First-principles data

α-cristobalite SiO2(101) with an F coverage of 4.9 nm⁻², ligand transfer F* + AlCl(CH3)2 → Cl* + AlF(CH3)2, which hands Cl to a top Si atom (originally bonded to 3 O and 1 F), 1.63 nm² cell by RPBE//r²SCAN+rVV10 (remark: r2SCAN+rVV10 missed its lab check on barriers; a higher saddle may lie on the way; the saddle covers only part of the step) -> activation barrier (from the adsorbed state) 0.90 eV, transition-state energy (relative to the separated reactants) 1.03 eV, overall barrier (largest rise from any state to a later one, desorption included) 1.04 eV
Si(100)-(2×1) surface with every surface dimer terminated by one H per atom, etch step H2O2(g) → H2O (near the surface, with no covalent bond to it) + O (on the site's own Si and its neighbour Si), with the surface's Si-Si parted (the first reaction of H2O2 near the Si-H end group's bond of (*Si)2(*SiH)SiH), 1.18 nm² cell by rev-vdW-DF2//r²SCAN+rVV10 (remark: r2SCAN+rVV10 missed its lab check on barriers; another bond may react more easily) -> activation barrier (from the adsorbed state) 0.64 eV, transition-state energy (relative to the separated reactants) 0.37 eV, reverse barrier 5.48 eV, overall barrier (largest rise from any state to a later one) 0.64 eV